Compound, Symmetry, Method, Result
monoclinic Rb2P2MnS6, P2_1/c, DFT-HSE06, net magnetization 0.45 μB per atom
MgZn2NiO4, Cmmm, DFT-PBEsol, directional harmonic mean hole mass ⟨1/mh*⟩⁻¹ 1.888 m_e; Hill-averaged shear modulus GH 84.83 GPa; E_Hill 220.9 GPa; highest Γ-point phonon frequency of the simulation cell 527.4 cm^-1; largest single-site spin moment (m_max) 1.571 μB; formation energy referenced to the Cmmm phases of Mg3NiO4 and Zn3NiO4 2.976 meV per atom